DFT results

Formula & Space group & System & Theory & Remark & Result \\
\hline
SnAg2MgS4 & #111 & - & r²SCANh & - & calculated smallest direct gap 1.544 eV \\
Mo3WSe8 & #187 & +1.5% uniaxial strain along [11-20] & r²SCAN+rVV10 & - & volume 21 Å³ per atom \\
Sc4Co & I4/m & - & PBEsol & - & elastic constant C33 134.3 GPa; elastic constant C44 36.11 GPa; Poisson's ratio (Hill average) 0.328; longitudinal speed of sound in a polycrystal 5.052 km/s; transverse speed of sound in a polycrystal 2.559 km/s; elastic Debye temperature 314.4 K \\
B4N2PAs & #156 & - & HSE03 & doubtful & calculated band gap 0.2 eV \\
LiScSTe & P3m1 & - & PBEsol & - & highest zone-centre vibration of the computed cell 395.9 cm⁻¹ \\
LaPtGe & I41md & - & SCAN+rVV10 & doubtful: it includes the strain energy of another functional's geometry & formation energy -1.3 eV per atom \\
SnCu5Si & #123 & - & vdW-DF & - & density of states within about 0.2 eV of the Fermi level 0.310 states/eV per atom \\
Al4InP3As2 & #160 & at 4.5 GPa & r²SCAN & - & static dielectric constant 10 \\
In4IrPdLa2 & #38 & - & PBEsol & without LO-TO splitting & highest zone-center phonon frequency 156 cm⁻¹ \\
Ti4AsN2S & #187 & - & PBEsol & - & elastic constant C33 362.9 GPa; elastic constant C44 162.1 GPa; Poisson's ratio (Hill average) 0.228; longitudinal speed of sound in a polycrystal 8.185 km/s; transverse speed of sound in a polycrystal 4.861 km/s; elastic Debye temperature 697.4 K \\
Cd2Sc & #191 & on the lattice of YCd2 & HSE06 & - & calculated band gap 0.0 eV \\
ZrMoTi2Si4 & Pm & - & HISS & - & calculated band gap 0.0 eV \\
InAl3SbAs3 & Pm & - & HISS & - & mean electron effective mass 0.13 electron masses \\
Cu2PbSrSb2 & #164 & - & BEEF-vdW & - & formation energy -0.3 eV per atom \\
InPdCa2 & #123 & - & r²SCAN-L & - & volume 25 Å³ per atom \\
β-Ge3N4 & #176 & -3% biaxial strain in the (10-10) plane & PBEsol & - & energy relative to the unstrained cell 24.75 meV/atom; mean in-plane stress, positive in tension -10.96 GPa \\
Ru2CuNi & Pmm2 & - & HSE06 & - & density of states within about 0.2 eV of the Fermi level 0.685 states/eV per atom; mean Fermi velocity 4.415 10⁵ m/s \\
RhMn & #221 & +1.6% biaxial strain in the (110) plane & HSEsol & - & lowest optical phonon at the zone centre (negative if imaginary) 216.9 cm⁻¹ \\
AlRuBa2O6 & #225 & +3% shear strain between [110] and [001] & r²SCAN & not the ground state & largest spin moment on one atom 1.687 μB; energy relative to the unstrained cell 4.610 meV/atom; shear stress 3.998 GPa \\
Al2Ga3TlAs6 & #156 & - & SevenNet-0 (machine-learned potential) & - & shear modulus (Hill average) 21.97 GPa; Young's modulus (Hill average) 58.26 GPa; elastic constant C11 85.97 GPa; elastic constant C12 40.55 GPa; elastic constant C13 38.63 GPa; elastic constant C33 95.18 GPa \\
Ga7NAs6 & #160 & on the lattice of Ga7NP6 & r²SCAN & - & density of states within about 0.4 eV of the Fermi level 0.039 states/eV per atom \\
Nb2FeSr3O9 & #164 & - & MACE-MPA-0 (machine-learned potential) & - & volume 14 Å³ per atom \\
MoN2 & #194 & at 5 GPa & HSE06 & - & calculated band gap 1.7 eV \\
ZrSn7O16 & P1 & - & PBEsol & doubtful: the cell isn't fully relaxed & calculated band gap 1.3 eV \\
FeAgS2 & #82 & - & r²SCAN & - & net magnetic moment 0.0 μB per atom \\
Ga2AlCo4Ge & #47 & - & PET-OMat-S (machine-learned potential) & - & shear modulus (Hill average) 49.98 GPa; Young's modulus (Hill average) 136.1 GPa; highest zone-centre vibration of the computed cell 334.0 cm⁻¹; Poisson's ratio (Hill average) 0.361; longitudinal speed of sound in a polycrystal 5.290 km/s; transverse speed of sound in a polycrystal 2.465 km/s \\
AlNaSe2 & #15 & -1.6% biaxial strain in the (001) plane & PET-OMat-S+D3(BJ) (machine-learned potential) & doubtful: it relaxed to a cell whose proportions differ from the given one's by over 8% & lowest optical phonon at the zone centre (negative if imaginary) 82.49 cm⁻¹ \\
RhVNb2 & #123 & - & optPBE-vdW & - & density of states within about 0.2 eV of the Fermi level 0.912 states/eV per atom; mean Fermi velocity 2.827 10⁵ m/s \\
Li2AuHf & #216 & - & vdW-DF3-opt2 & without LO-TO splitting & highest zone-center phonon frequency 394 cm⁻¹ \\
Ga2ZnCa & #166 & - & r²SCAN+D3(BJ)+SOC & - & volume 20 Å³ per atom \\
Al4InSbAs4 & #160 & +0.5% biaxial strain in the (11-20) plane & HSE06 & without LO-TO splitting & highest zone-center phonon frequency 379 cm⁻¹ \\
CoCu2SiS4 & #7 & - & PBEsol & not the ground state & bulk modulus 93 GPa \\